{"compound": "TiCu₉In₂", "space_group": "#166", "system": "Ge(In), 1 in 8", "method": "PET-MAD-S 1.6 (machine-learned potential)", "ΔE_sub [eV]": 0.6}
{"compound": "TiWCN", "space_group": "#143", "system": "Nb(Ti) (site 3 of 3), 1 in 9", "method": "HSE06 hybrid DFT", "ΔE_sub [eV]": 0.0}
{"compound": "ordered Cs₁.₅K₀.₅S", "space_group": "#115", "system": "Bi(S), 1 in 8", "method": "HSE06 hybrid DFT", "ΔE_sub [eV]": 2.8}
{"compound": "ZrSnS₃Se", "space_group": "#12", "system": "Pb(Sn) (next to 4 S and 2 Se), 1 in 4", "method": "mBEEF", "remark": "doubtful: it includes the strain energy of another functional's geometry", "ΔE_sub [eV]": 1.1}